Simulation summary

Mn₅V₃Ti₄ (space group No. 38) by r²SCAN -> volumetric mass density 6.04 g/cm³, energy relative to competing phases 24 meV/atom, atomisation energy per atom 4.21 eV per atom, electronic density of states at the Fermi level N(EF) 0.48 per eV per atom
Sr₂TeF₂ (space group No. 164) by r²SCAN -> net spin moment 0.0 μ_B/atom
CoCu₂TeO₆ (space group No. 24) by r²SCAN+U -> formation enthalpy -1.1 eV per atom
SnMg₂Se₄ (space group No. 62), neutral vacancy on the selenium sublattice (VSe), Se-rich by r²SCAN -> ΔEf 1.4 eV
Y7In8VTe16 (space group R-3m) by HSEsol -> computed band gap 0.0 eV
Cu₂RhTi(110) (space group No. 139) by r²SCAN+rVV10 -> specific surface energy 2.5 J/m²
Ga₂Ag₂TeS₃ (space group No. 5) by r²SCAN -> volumetric mass density 5.10 g/cm³, energy relative to competing phases 25 meV/atom, atomisation energy per atom 3.34 eV per atom
Ni₈U(211) (space group No. 139), no spin by r²SCAN -> workfunction 4.1 eV
Y₃SiN₂ (space group No. 194) by r²SCAN+rVV10 -> K0 129 GPa
In₃HgZr₂(130) (space group No. 65) by r²SCAN -> specific surface energy 1.2 J/m²
RhScO₃(20-1) (space group No. 14) by r²SCAN (remark: may be polar) -> specific surface energy 2.0 J/m²
ScHf6N8 (space group Fm-3m), interstitial O by revTPSS -> binding energy of an extra oxygen atom to the host lattice -0.52 eV, change in cell volume induced by one extra oxygen atom 10.2 Å^3, change in total magnetization of the cell upon insertion of one O atom 0.00 μ_B